1. Ta2VO6 (P42/mnm), Mo substituting for Ta, 1 in 8: DFT (r2SCAN) (remark: not the ground state) net spin moment of the cell 11 μB, largest spin moment on one atom 2.094 μB
2. Ce2N2Se (#164): hybrid DFT (HSE06) theoretical band gap 1.96 eV
3. CaS2O6 (R3), sheet, 1 layer: r2SCAN+D3(BJ) ionization potential 8.55 eV
4. CrPtNi3 (#12), (100) surface plane, d_slab = 12.7 Å: WC density of states within about 0.2 eV of the Fermi level 1.586 states/eV per atom
5. CaLaAgSi3 (#69), Ga_Si (site 1 of 2), substituted fraction x = 1/12: PET-OMat-S (machine-learned potential) substitution energy 0.04 eV
6. HfTiCr4 (F-43m), neutral Hf-on-Ti antisite, 24-atom cell: DFT (r2SCAN) mean outward shift of the defect site's first shell of neighbours 0.017 Å, largest shift of a host atom 0.021 Å
7. Sr2IrRh4Sb3 (#115), neutral Ir_Sb (4-fold site), 30-site supercell: hybrid DFT (HSE06) density of states within about 0.4 eV of the Fermi level 0.565 states/eV per atom
8. CaMgIn (#62): MACE-MPA-0 (machine-learned potential) formation energy -0.34 eV/atom
9. MgBe2P2 (#164), (11-20) surface plane, d_slab = 12.7 Å: SCAN electron affinity 3.75 eV
10. SrHfPd2 (P4/mmm): DFT (r2SCAN) density of states within about 0.2 eV of the Fermi level 0.574 states/eV per atom, mean Fermi velocity 4.868 10⁵ m/s
11. K6MnTe4 (#186), neutral Va_Te (7-fold site), 44-site supercell: hybrid DFT (HSE06) theoretical widest gap near the Fermi level 1.520 eV, theoretical gap between filled and empty levels 0.728 eV, net spin moment of the cell 20 μB, largest spin moment on one atom 4.785 μB
12. ScPt5Pd2 (#139), neutral Va_Sc, 32-atom cell, μi = μi(pure element): DFT (r2SCAN) formation energy 5.24 eV
13. W3B4 (#71): DFT-PBEsol lattice constant a 3.158 Å, lattice constant b 3.061 Å, lattice constant c 13.87 Å, density 14.73 g/cm³, mean distance to the nearest neighbour 2.024 Å, mean distance from W to its 7 nearest neighbours 2.338 Å
14. SrLaAgS2Te (#63), neutral S_Ag, 36-site supercell: DFT (r2SCAN) mean outward shift of the defect site's first shell of neighbours 0.244 Å, largest shift of a host atom 0.943 Å
15. PuNi5 (#191): DFT-PBEsol density of states within about 0.4 eV of the Fermi level 1.898 states/eV per atom, spin polarisation near the Fermi level 71.04 %, largest spin moment on one atom 4.461 μB
16. YNi11Si (C2/m), neutral Y-on-Ni antisite (next to 12 Ni, 1 Si and 1 Y), 26-atom cell: DFT (LDA) density of states within about 0.4 eV of the Fermi level 1.239 states/eV per atom, net spin moment of the cell 0.024 μB, largest spin moment on one atom 0.002 μB
17. ZrIr5P (P4/mmm), Na substituting for Zr, 1 in 4: DFT (r2SCAN) density of states within about 0.4 eV of the Fermi level 0.651 states/eV per atom
18. CoNi3 (#44), (100) surface plane, d_slab = 3.7 Å: DFT (LDA) work function 4.36 eV
19. Sr2Ni4SnSb3 (#115), neutral Sn_Ni (site 1 of 3), 30-site supercell: hybrid DFT (HSE06) density of states within about 0.4 eV of the Fermi level 0.377 states/eV per atom
20. BaNi3P2 (#12), (100) surface plane, d_slab = 6.6 Å: WC (remark: doubtful: it includes the strain energy of another functional's geometry) surface energy 1.16 J/m2
21. Cd3Zn5S2Te6 (#8): GW (G0W0 from r2SCAN) theoretical widest gap near the Fermi level 1.245 eV, theoretical gap between filled and empty levels 1.245 eV
22. InAl3P4 (#8), neutral In_i, 48-site supercell: DFT (r2SCAN) largest shift of a host atom 0.158 Å
23. Co2Ag5Al (#99): EAM (force field) volume 15.6 Å³/atom
24. RbMgBiCl6 (#149), neutral H_i, 27-site supercell: DFT (LDA) net spin moment of the cell 1 μB, largest spin moment on one atom 0.704 μB
25. SnSSe (#216), (110) surface plane, d_slab = 9.4 Å: hybrid DFT (HSE06) electron affinity 4.78 eV
26. Sr2CaNbO6 (#14): r2SCAN+D3(BJ)-ATM density of states within about 0.4 eV of the Fermi level 0.970 states/eV per atom
27. MnAl2 (#70), neutral Va_Mn, aluminum-rich, 24 atoms/cell: hybrid DFT (HSE06) (remark: doubtful: it includes the strain energy of another functional's geometry) formation energy 0.86 eV
28. WPt6Ag (#123), neutral Va_W, 32-site supercell: HSE12s density of states within about 0.4 eV of the Fermi level 0.648 states/eV per atom
29. Co3Pd4Ni (#187), Ag_Pd (site 2 of 2), 25% Ag-doped: DFT-PBEsol density of states within about 0.4 eV of the Fermi level 1.087 states/eV per atom, spin polarisation near the Fermi level -65.65 %, net spin moment of the cell 7.086 μB, largest spin moment on one atom 1.911 μB
30. RuB (P-6m2): rMGGAC density of states within about 0.4 eV of the Fermi level 0.287 states/eV per atom
31. Sn2Cd2PbSeTe4 (#65): mBEEF (remark: doubtful: it includes the strain energy of another functional's geometry) energy of mixing from Sn2Pb3SeTe4 and Sn2Cd3SeTe4 in the I4/mmm structure 4.547 meV/atom
32. SnGeSi5C (#82): DFT-PBEsol shear modulus (Hill average) 65.12 GPa, Young's modulus (Hill average) 160.6 GPa, elastic constant C11 166.2 GPa, elastic constant C12 67.08 GPa, elastic constant C13 71.09 GPa, elastic constant C33 153.1 GPa